HISS predicts that F on O's site in amorphous InGaZnO4 of low density (5.53 g/cm³) (at an O site originally bonded to Ga at 1.87 Å, In at 2.11 Å, In at 2.24 Å, In at 2.42 Å) (remark: a learned potential made the glass; not checked against measurements; one site in one model; includes a lasting rearrangement of the glass) has a transition level below conduction band (+1/-1) of -0.63 eV.